r2SCAN run on Hf3Rh2In3 in P-62m finished: cell length a = 7.418 Å, c = 3.277 Å, calculated density = 11.55 g/cm^3, mean nearest-neighbour distance = 2.818 Å, mean separation ⟨d⟩ between hafnium and its 12 closest neighbors = 3.030 Å
HISS run on InAu6Cu2 in Immm, orthorhombic finished: calculated band gap = 0.00 eV
MACE-MPA-0 (machine-learned potential) run on PdScY in P31m, trigonal, Ta_Sc, sublattice concentration 1/9 finished: substitution energy E_sub = 1.33 eV
HISS run on AlGa6N7 in Cm, monoclinic, neutral N_i, 28-atom simulation cell finished: calculated max. energy gap near E_F = 3.032 eV, calculated HOMO-LUMO gap = 3.032 eV, total magnetic moment per cell = 1 μ_B, largest atomic spin magnetic moment = 0.412 μ_B
PBEsol run on Ga3RhY2 in P63/mmc, hexagonal finished: lowest optical phonon frequency at Γ (imaginary shown as negative) = 82.69 cm⁻¹
HSE06 run on (001) TaRhO4 surface in P2/c, monoclinic, 7.7 Å slab finished: specific surface energy = 1.75 J/m2
r2SCAN+rVV10 run on paratellurite (tellurium dioxide), W_Te, sublattice concentration 1/8 finished: total magnetic moment per cell = 2 μ_B
MACE-MPA-0 (machine-learned potential) run on Ca6Pd2Ge in P31m, Ag substituting for Pd, 1 in 6 finished: substitution energy E_sub = 0.82 eV
HSE06 run on (111) ThCs2Cl6 surface in Fm-3m, cubic, 6.2 Å slab finished: mean nearest-neighbour distance = 2.891 Å, film thickness (nucleus to nucleus) = 2.997 Å, shortest interatomic distance d_min = 2.682 Å
BEEF-vdW run on (001) TcKO3 surface in P21/m, monoclinic, 6.5 Å slab (remark: doubtful: it includes the strain energy of another functional's geometry) finished: specific surface energy = 0.16 J/m2
EV93 run on Zn2Cd3MgS6 in P31m, trigonal finished: calculated minimum vertical band gap = 2.377 eV
r2SCAN run on Y5Sc4Rh4 in I4/m, (101) surface, 3.9 Å film finished: N(E) within ~0.2 eV of E_F = 1.014 states/eV per atom